Simulation summary

gold(III) phosphate (space group C2/c), (001)-oriented surface, terminated by half a plane of Au, with O beneath, from the bulk band edges
functional: r2SCAN meta-GGA
EA: 4.8 eV

Sr$_{6}$Sc$_{2}$Al$_{4}$O$_{15}$ (space group C2), Al vacancy (V$_{\mathrm{Al}}$), on the 4c site with fractional coordinates (0.19, 0.04, 0.76)
functional: r2SCAN with HSE06 band edges
remark: further charges may be stable
ZPL energy for electron capture by the -2 charge state: 3.72 eV
relaxation energy for electron capture in charge state -2: 1.60 eV
average vibrational quantum for electron capture by a centre of charge -2: 52 meV
lower bound on the Huang–Rhys factor S for electron capture in charge state -2: 30.6
classical barrier height E$_{b}$ for radiationless electron capture at defect charge -2: 0.71 eV
emission maximum assuming radiative electron capture by a center of charge -2: 2.12 eV

MgCdSi$_{2}$As$_{4}$ (space group I$\bar{4}$), antisite Cd on the Mg sublattice (Cd$_{\mathrm{Mg}}$), defect formation energy minimized over growth conditions
functional: r2SCAN with HSE06 band edges
formation energy at the VBM for charge state +2: 0.90 eV
formation energy at the VBM for charge state +1: 0.34 eV
formation energy at the VBM for charge state 0: 0.03 eV

rock-salt strontium sulphide, (100)-oriented surface, SrS-terminated, with SrS beneath, from the bulk band edges
functional: r2SCAN+rVV10
ionization energy: 4.8 eV

AlB2-type niobium diboride (space group P6/mmm), (10$\bar{1}$1)-oriented surface, B-terminated, with Nb beneath
functional: r2SCAN meta-GGA
work function Φ: 4.4 eV
observed: NbB2 (P6/mmm): work function = 4.03 eV (extrapolated to 0 K from linear high-temperature dependence)

silver orthosilicate (space group P4$_{2}$/n), N substitutional on O (N$_{\mathrm{O}}$)
functional: r2SCAN with HSE06 band edges
remark: further charges may be stable
zero-phonon line energy E$_{ZPL}$ for capture of a hole by the defect with charge -1: 1.29 eV
reorganization energy for hole capture by the q = -1 defect: 0.31 eV
mean phonon energy of the q → q + 1 hole-capture transition with q = -1: 50 meV
classical barrier height E$_{b}$ for nonradiative h⁺ capture at q = -1: 0.77 eV
E$_{em}$ (radiative h⁺ capture, initial charge -1): 0.98 eV
full width at half maximum of the emission band at 300 K for hole capture at charge -1: 0.34 eV

CaGa2Se4 (space group I422), F on Se's site, in the growth that favours it most
functional: r2SCAN+rVV10 with HSE06 band edges
remark: further charges may be stable
formation energy at the VBM for charge state +1: 0.54 eV
formation energy at the VBM for charge state 0: 2.16 eV
formation energy at the VBM for charge state -1: 3.73 eV

CaZr2TeO8 (space group Cmmm), Ni on Zr's site
functional: DD-RSH-CAM
(-1/-2) level relative to the valence band maximum: 2.32 eV
(-1/-2) level's depth below the conduction band minimum: 3.14 eV
(-2/-4) level relative to the valence band maximum: 4.35 eV
(-2/-4) level's depth below the conduction band minimum: 1.11 eV